Simulation summary

[r²SCAN] Si vacancy with added H near the interface of SiO2 on Si(001) (model 3), 3.4 Å into the Si from interface 1 (remark: one site in one model; a nearby site is lower; a lower state of another sort isn't counted; includes a wider rearrangement of the stack; its rebonding leaves an atom further out short of a bond; not checked against measurements): E(products) − E(reactants) for passivation by atom exchange with molecular H2, with εF at silicon midgap = -0.67 eV
[r²SCAN] tantalum mononitride (TaN) (P-62m, No. 189), (10-10) face, ε-phase structure, 18.0 Å slab, relaxed in the 1×1 cell, cut between atomic planes 1.50 Å apart, with Ta and N outermost on one side and Ta on the other, on the side cut with Ta and N outermost, for the N atom 0.10 Å below the outermost atom (remark: r2SCAN probably overstates the clean faces' magnetism; may depend on the slab's thickness): atomic displacement along the outward surface normal from the bulk-truncated position = -0.10 angstrom, in-plane displacement from the bulk position = 0.02 angstrom, Bader charge = -1.48 e, nearest N–Ta separation = 1.913 angstrom, magnetic moment on the atom = 0.02 μ_B
[harmonic transition-state theory on optB88-vdW//rev-vdW-DF2] RhCl(CO)2* dissociation to Rh(CO)2* + Cl* on CH3/Rh(211) with 7.5 CH3 species/nm², 1.07 nm² cell (remark: the same calculation in rev-vdW-DF2 missed its lab check on clean surfaces' barriers; the layer rearranges into a higher form than its reference, and a lower one may exist; the barrier may be too high, as the path starts above the reactants' lowest state; the saddle has no imaginary mode on a rigid slab; may be too fast, as any rise to the separated fragments isn't counted): base-10 logarithm of the forward reaction rate constant in s⁻¹ at 200 °C = 10.9, base-10 logarithm of the forward reaction rate constant in s⁻¹ at 300 °C = 11.2, base-10 logarithm of the forward reaction rate constant in s⁻¹ at 400 °C = 11.4
[r²SCAN] gallium zinc oxide (amorphous, 2 Ga per 1 Zn), Ga atom (bonded to 4 O at 1.81 to 1.87 Å) (the 2nd highest in coupling of 4 such), defect-free, quenched sample 6 (remark: such values missed their lab check; a learned potential made the glass): ⁷¹Ga C_Q = -13.3 MHz, asymmetry parameter η of the electric field gradient tensor = 0.45